Calculated properties

[r2SCAN+rVV10 shifted to the HSE06 gap] NiN2S2 (C2/m): theoretical excess of the optical onset over the energy gap = 0.46 eV, photon energy hν at the 10 per micron onset of direct absorption = 1.58 eV, ideal solar cell efficiency η (thickness L = 0.5 μm, direct absorption) = 19.7 %
[r²SCAN] Zr10Sn3Sb3 (P-62m): Sb 5s electron count per atom (filled states) = 1.4, band center ε_5s − E_F of occupied Sb states = -10.59 eV, Sb 5p electron count per atom (filled states) = 3.6, band center ε_5p − E_F of occupied Sb states = -3.93 eV
[r2SCAN+rVV10] C₁₀H₁₄Cl₂CoN₂O₂ (P1̄): valence-band separation E_v1 − E_v2 within the VBM spin channel = 0.10 eV
[r2SCAN+U] Ba3Fe2IrO9 (P-3m1): bulk-to-shear modulus ratio = 2.05, speed of sound (longitudinal) = 5.68 km/s, shear wave velocity = 3.09 km/s, Debye velocity = 3.44 km/s, Θ_D = 434 K, glass limit of κ_lat = 1.2 W/mK